Formula, Space group, System, Theory, Remark, Result
La3Pt3Ni, Imm2, "(100) surface, 8.1 Å film", r²SCAN, -, surface energy 1.11 J/m2
monoclinic Ag7 Au3 (0 0 1), "C2/m, #12", 14.3 Å thick layer, HSE12s, doubtful: it includes the strain energy of another functional's geometry, surface energy 0.96 J/m2
antifluorite lithium sulfide (1 1 0), -, 8.0 Å thick layer, HSE06@PBE, -, calculated direct band gap 4.503 eV
rhombohedral Sc2 Zn2 Zr3 (11-20), "R3m, #160", 11.9 Å thick layer, PBEsol, -, WF 3.88 eV
hexagonal B4 Fe1 Nb1, "P6/mmm, #191", "neutral interstitial oxygen, 24-site supercell, all Δμ = 0 relative to the elemental phases", MS0, doubtful: it includes the strain energy of another functional's geometry, defect formation enthalpy ΔHf 3.96 eV
VCuGa2, P4/mmm, -, r2SCAN+SOC, -, electronic density of states near the Fermi level (within about 0.4 eV) 0.332 states/eV per atom
monoclinic Ag1 Br6 Pd1, "C2/m, #12", -, PBEsol+DMFT, -, calculated E_gap 0.00 eV
triclinic Au3 Ge2 (1 0 0), "P-1, #2", 19.5 Å thick layer, HSE06, doubtful: it includes the strain energy of another functional's geometry, surface energy 0.55 J/m2